gaseous Ge(SiH3)2, name: bis(silyl)germanium by ωB97M-V//ωB97X-D3(BJ) => Ge 4p weight in the hole orbital created by vertical ionization 53 %, Si 3p weight in the hole orbital created by vertical ionization 16 %, Ge 4s weight in the hole orbital created by vertical ionization 14 %, H 1s weight in the hole orbital created by vertical ionization 12 %, share of the vertical-ionization hole orbital not accounted for by the isolated atoms' occupied shells 4 %, rms radius of the hole orbital for vertical ionization 2.0 Å
metal–ferroelectric–metal stack (P4mm BaTiO3 (001) film, TiC (001) electrodes, short-circuited), 17 cation planes thick, ending in BaO, rock-salt TiC strained to fit the film, abrupt single-domain model by LDA on r²SCAN+rVV10 geometries (remark: not checked against measurements; the electrode is strained by up to 8.2%; carriers spilled into the film in r2SCAN+rVV10, so barriers and fields reflect a pinned band edge, not the interface) => Ez in the film (+z along the out-of-plane polarization) 0.6 MV/cm
F-transfer step from adsorbed PF2 to the Mo(110) surface, PF2* → PF* + F* by optB88-vdW//rev-vdW-DF2 (remark: the same calculation in rev-vdW-DF2 missed its lab check) => forward activation barrier from the adsorbed reactant 0.02 eV
diamond cubic Si (Fd-3m), N on Si's site next to Zn on Si's site, in its lowest form at each charge by DD-r²SCAN => charge-state transition level (0/−1) referenced to the VBM 0.23 eV, linear pressure coefficient of ε(0/-1) − E_VBM 16 meV/GPa, d[EC − ε(0/-1)]/dP -33 meV/GPa
Al2O3 on indium-terminated (001) InAs, model's only O atom bonded to three Al and one In in the amorphous Al2O3 in a stack by PBEsol on HSE06 geometries (remark: atoms' shifts narrowly missed their lab check; one small model of the interface) => initial-state O 1s BE shift vs. the mean BE inside a-Al2O3 -0.09 eV
gaseous InMeBr2⁻, doublet, anion of: dibromo(methyl)indium by ωB97X-D3(BJ) => Hirshfeld partial charge on indium 0.17 e, net Hirshfeld charge on the Me ligand -0.28 e, Hirshfeld charge per Br atom -0.44 e, spin population (Hirshfeld) of the indium atom 0.67, Hirshfeld spin population ρs(CH₃) 0.16, unpaired spin population on each bromine from Hirshfeld analysis 0.08
O(2×2)/Ru(0001) surface with hcp-site O at 1/4 ML coverage, O atom (bonded to S) of intact adsorbed MeSO3H, surface coverage 0.99 nm⁻² by PBEsol ΔSCF on r²SCAN+rVV10 geometries (remark: its lab check passed, but had no case like this; at best metastable, as a reacted form is lower) => O 1s binding energy (referenced to the Fermi level, calibrated to one measured line) 531.99 eV
electron-impact cracking of AsHI gas to AsI⁺ + H + 2e⁻ by PBE0-D3(BJ)//ωB97X-D3(BJ) (remark: not checked against measurements) => Eth (thermochemical, 0 K) 11.14 eV
amorphous In-Ga-Zn oxide (In:Ga:Zn = 2:1:2), O atom (bonded to 1 In, 1 Ga and 1 Zn; 2.21 Å from the defect) at an O vacancy holding one H (charge +1; as H on metal; the missing O was bonded to 2 Ga and 1 Zn; nearest metals Ga at 1.8 Å, Zn at 2.1 Å, Ga at 2.3 Å, Zn at 2.9 Å and In at 3.2 Å) by LAK on r²SCAN geometries (remark: such values missed their lab check; a learned potential made the glass) => ¹⁷O C_Q 4.42 MHz
Zn substituting for Co at the Σ11 (113)[1-10] symmetric tilt grain boundary in fluorite CoSi2, 2.13 solute atoms per nm² by PBEsol + Landauer transport (remark: the same calculation in r2SCAN missed its lab check on pure metals' clean boundaries; may not be converged) => ΔRA relative to the clean boundary 0.49 fΩ m², area-specific resistance 2.36 fΩ m², mean reflection coefficient for electrons 65.7 %, Landauer conductance per unit area 0.2781 ×10¹⁵ S/m²
reactant complex of the gas-phase reaction Mo(MeCp)(CO)(NO) + Si(NH2)4 → MoH(NHSi(NH2)3)(MeCp)(CO)(NO), singlet; second reactant: a molecular model of an amino group; surface modeled: silicon nitride by ωB97M-V//ωB97X-D3(BJ) (remark: not checked against measurements) => ΔH(298 K) relative to separated reactants -156.8 kJ mol⁻¹
a 5-atom Pt cluster on a free monolayer of MoS2, with one top S in 16 missing, lowest form found, unreacted with the surface by rev-vdW-DF2 (remark: the same calculation in r2SCAN+rVV10 missed its lab check) => excess energy per atom relative to the bulk metal 1.34 eV
N on O's site in amorphous In-Ga-Zn oxide (In:Ga:Zn = 1:4:1), at an O site originally bonded to Ga at 1.83 Å, Ga at 1.92 Å, Ga at 2.15 Å, Fermi level at the conduction band minimum, against ½N2 and ½O2 by HISS (remark: a learned potential made the glass; not checked against measurements, and a related check on crystals missed; a single hole may be bound too weakly; one site in one model) => energy of formation for charge state 0 4.73 eV
free pair of neutral silicon and argon atoms, pair energy minus the sum of the isolated-atom energies, lowest state found by scalar-relativistic CCSD(T) (remark: not checked against measurements) => energy relative to the separated atoms at R = 0.45 Å 865.9 eV, energy relative to the separated atoms at R = 0.5 Å 642.3 eV, energy relative to the separated atoms at R = 0.6 Å 379.8 eV, energy relative to the separated atoms at R = 0.7 Å 243.9 eV, energy relative to the separated atoms at R = 0.8 Å 166.9 eV, energy relative to the separated atoms at R = 0.9 Å 117.1 eV
a-HfO2 with a surface OH coverage of 6.7 per nm², reaction C6H11* + H2 → C6H12 + H* at a full inhibitor layer of 3-hexyne (bound by hexyne + H* → C6H11*; 2.5 per nm²), slab cell with a surface area of 1.19 nm² by optB88-vdW//r²SCAN+rVV10 (remark: r2SCAN+rVV10 missed its lab check on layers' densities and losses; a higher saddle may lie on the way; one patch of a glass that a learned potential made) => activation barrier relative to the adsorbed state 3.05 eV, ΔETS (vs. separated reactants) 2.94 eV
interstitial F at the coincidence interface of NiAl(110) with bcc Ta(110), 0.70 nm² of interface per solute atom, supercell with 2:3 surface cells, rotation angle 0°, in-plane strains in Ta of 0.1% and 0.1% by r²SCAN (remark: not checked against measurements; an idealized interface, with no sites tried inside the Ta) => ground-state-site segregation energy from an interstitial site in bulk NiAl (negative if energetically favourable) -2.55 eV
gas-phase dissociation Fe(dmbd)(CO)2 → Fe(dmbd)(CO) + CO, dmbd: 2,3-dimethylbutadiene by B2GP-PLYP-D3(BJ)//ωB97X-D3(BJ) (remark: not checked against measurements; a ground state's spin is unsure; spin-contaminated) => dissociation energy at 0 K 1.19 eV
Mo2N (No. 141), Ni diffusion via vacancies, Mo sublattice, paired with V_Mo, rich limits at the elemental references or the onset of spontaneous vacancy formation, other compounds not considered by r²SCAN (remark: this method missed its lab check; the host's order may not be its lowest; the perfect host can distort, which makes this less sure; may not be converged with the cell's size; a lower path may be missing; diffusion in real samples may be far faster) => Mo-rich activation energy for diffusion via equilibrium vacancies 2.83 eV, N-rich activation energy for diffusion via equilibrium vacancies 2.81 eV
Si-substituted perovskite SrTiO3 (1 Si on Ti sites per 8 formula units), fully relaxed, space group R-3 by DD-PBE0 on r²SCAN+rVV10 geometries (remark: not checked against measurements) => theoretical bandgap energy 3.33 eV
bare TiN(100), reaction Ru(EtCp)2 → C14H17Ru* + H* (by C-H scission, on the surface's metal atoms; Ru(EtCp)2 = bis(ethylcyclopentadienyl)ruthenium) at a full inhibitor layer of ethanol (bound by EtOH → C2H5O* + ½ H2; 6.7 per nm²), 1.78 nm² cell, gas at 10 Pa by transition-state theory on rev-vdW-DF2//r²SCAN+rVV10 (remark: not checked against measurements; no saddle was found; the products lie above the transition state; with estimated vibrations) => lg of the reactive collision probability at the surface at 250 °C -23.9
amorphous In-Ga-Zn oxide (In:Ga:Zn = 1:1:2), O atom (bonded to 1 In, 1 Ga and 2 Zn at 1.91 to 2.15 Å) (the higher in coupling of 2 such), defect-free, quenched sample 4 by LAK on r²SCAN geometries (remark: such values missed their lab check; a learned potential made the glass) => ¹⁷O C_Q 2.28 MHz
amorphous oxide with a metal composition of In:Ga:Zn = 4:2:3, O atom (bonded to 1 Ga and 2 Zn; 2.03 Å from the defect) at an O vacancy (charge +2; the missing O was bonded to 1 In, 1 Ga and 1 Zn; nearest metals Zn at 2.1 Å, Ga at 2.4 Å, In at 2.5 Å, In at 3.0 Å and Zn at 3.0 Å) by r²SCAN (remark: not checked against measurements; a learned potential made the glass; without the cell's charged background, about 0.2 eV higher per unit of positive charge; with the core hole its sign may differ) => initial-state O 1s core-level binding energy shift relative to the O average in the defect-free film 0.01 eV, change in the atom's initial-state O 1s binding energy on introducing the defect 0.14 eV
clean Ge(001)-2x1, reaction PH3(g) → PH2* + H* (dissociative adsorption) at neighbouring atoms of two dimers in one row (bare Ge and bare Ge), lateral cell area of 2.56 nm² by r²SCAN+rVV10 => difference in zero-point energy between the transition state and the adsorbed state -0.12 eV, ΔZPE of the transition state relative to the separated reactants -0.04 eV, ΔZPE_ads before reaction 0.09 eV, zero-point energy correction to the reaction energy from the separated reactants to the product 0.04 eV
zinc blende ZnO with Mg on 8.33% of the cation sites, stress-free, one quasi-random Zn44Mg4O48 cell by r²SCAN+rVV10 => ECN(Zn) 4.0, d_mean(Zn), bond length 1.967 Å, ECN(Mg) 4.0, d_mean(Mg), bond length 1.956 Å, ECN(O) 4.0, d_mean(O), bond length 1.966 Å